Calculated properties

1. Ca2MgMn2(CN2)5 (space group C2/m, no. 12), (51-1) slab, against: CdTe: band alignment (HSE06, as a correction to r2SCAN) HSE06 CBO vs. CdTe 3.29 eV, HSE06 valence band offset (hole barrier) from CdTe -0.67 eV, minimum band offset relative to CdTe (HSE06) -0.67 eV